Simulation summary

Q: What does r2SCAN+rVV10 give for hexagonal GdCsSeS [P63mc]?
A: The average QTAIM atomic volume of Cs is 36.2 Å3, the average QTAIM atomic volume of Gd is 17.4 Å3, the average QTAIM atomic volume of Se is 36.5 Å3 and the average QTAIM atomic volume of S is 33.2 Å3.

Task: estimate the r²SCAN result for orthorhombic CuLa [Cmcm].
Answer: average QTAIM atomic volume of La 26.6 Å3 and average QTAIM atomic volume of Cu 23.4 Å3

Task: estimate the r²SCAN result for tetragonal Sn2In6Ba [P4/mmm].
Answer: average QTAIM atomic volume of Ba 30.2 Å3, average QTAIM atomic volume of In 27.6 Å3 and average QTAIM atomic volume of Sn 35.1 Å3

Q: What does r²SCAN give for orthorhombic Ga5Rh2Sr [Immm]?
A: The average QTAIM atomic volume of Sr is 19.0 Å3, the average QTAIM atomic volume of Rh is 21.4 Å3 and the average QTAIM atomic volume of Ga is 17.2 Å3.

Task: estimate the r²SCAN result for Ba7Pd4Pt [Cm].
Answer: average QTAIM atomic volume of Ba 32.8 Å3, average QTAIM atomic volume of Pd 42.2 Å3 and average QTAIM atomic volume of Pt 41.3 Å3

Task: estimate the r²SCAN result for HfTi2Ga2 [P4/mbm].
Answer: average QTAIM atomic volume of Hf 19.6 Å3, average QTAIM atomic volume of Ti 12.4 Å3 and average QTAIM atomic volume of Ga 20.9 Å3

Task: estimate the r²SCAN result for monoclinic Co2SiP [P21/c].
Answer: average QTAIM atomic volume of Co 10.6 Å3, average QTAIM atomic volume of Si 11.2 Å3 and average QTAIM atomic volume of P 12.8 Å3

Task: estimate the r2SCAN+rVV10 result for rhombohedral IrBa2Ge [R3m].
Answer: average QTAIM atomic volume of Ba 47.0 Å3, average QTAIM atomic volume of Ir 29.9 Å3 and average QTAIM atomic volume of Ge 22.0 Å3

Q: What does r2SCAN+U give for Cu3Ru4O12 [Im-3]?
A: The average QTAIM atomic volume of Cu is 8.9 Å3, the average QTAIM atomic volume of Ru is 10.3 Å3 and the average QTAIM atomic volume of O is 10.8 Å3.

Task: estimate the r2SCAN+U result for Ce6PaO12 [R-3].
Answer: average QTAIM atomic volume of Ce 17.7 Å3, average QTAIM atomic volume of Pa 16.3 Å3 and average QTAIM atomic volume of O 15.1 Å3

Q: What does r²SCAN give for monoclinic Ag5Cu [C2/m]?
A: The average QTAIM atomic volume of Cu is 13.5 Å3 and the average QTAIM atomic volume of Ag is 17.0 Å3.

Q: What does r²SCAN give for rhombohedral Au6Sr12N [R-3]?
A: The average QTAIM atomic volume of Sr is 25.5 Å3, the average QTAIM atomic volume of Au is 56.5 Å3 and the average QTAIM atomic volume of N is 25.6 Å3.

Task: estimate the r²SCAN result for tetragonal BiPt2Er5 [I4/mcm].
Answer: average QTAIM atomic volume of Er 19.1 Å3, average QTAIM atomic volume of Pt 31.8 Å3 and average QTAIM atomic volume of Bi 42.1 Å3

Q: What does r²SCAN give for rhombohedral FeMn3Ti2 [R-3m]?
A: The average QTAIM atomic volume of Ti is 10.8 Å3, the average QTAIM atomic volume of Mn is 14.3 Å3 and the average QTAIM atomic volume of Fe is 14.8 Å3.

Q: What does r²SCAN give for monoclinic Ag2PtSr6 [P21/c]?
A: The average QTAIM atomic volume of Sr is 30.6 Å3, the average QTAIM atomic volume of Pt is 48.1 Å3 and the average QTAIM atomic volume of Ag is 59.8 Å3.

Q: What does r²SCAN give for LaInGe2 [P42mc]?
A: The average QTAIM atomic volume of La is 23.1 Å3, the average QTAIM atomic volume of In is 24.3 Å3 and the average QTAIM atomic volume of Ge is 25.2 Å3.